substrate-free Hf0.5Zr0.5O2 film with a thickness of 6 cation layers, cut parallel to the (100) plane of the polar Pca21 crystal, polar axis: c, ordering: alternate Hf and Zr planes, adsorbate loading per face: 2 H2O per 26 Å²; HSE06 on r²SCAN+rVV10 geometries (remark: not checked against measurements); energy with respect to the bulk monoclinic (P21/c) phase and isolated H2O at 0 K 72.7 meV per cation; bulk energy of the parent phase with respect to monoclinic P21/c bulk 66.5 meV per cation
unsupported (001) nanosheet comprising 6 cationic layers of m-HfO2 (P21/c), H2O adsorbed on both faces, 2 per 26 Å² on each; PBEsol on r²SCAN+rVV10 geometries (remark: not checked against measurements); energy with respect to the bulk monoclinic (P21/c) phase and isolated H2O at 0 K -38.8 meV per cation